DFT results

compound  system  theory  remark  atoms-in-molecules (AIM) charge on Cl in the ground state [e]  atoms-in-molecules (AIM) charge on Cl with the core vacancy present and its charge counted [e]  change in adsorbate Bader electron population from the ground state to the core-hole state (overestimates electron transfer)
O(2×2)/Ru(0001) surface with hcp-site O at 1/4 ML coverage  Cl atom (bonded to 3 Ru of the surface; one of 2 alike) of reacted Si(nPr)Cl3 (split into C3H7ClSi (on O and Ru) and 2 × Cl (on Ru)), coverage 0.99 × 10¹⁴ cm⁻²  r2SCAN on r2SCAN+rVV10 geometries  other products may be lower  -0.43  0.00  0.63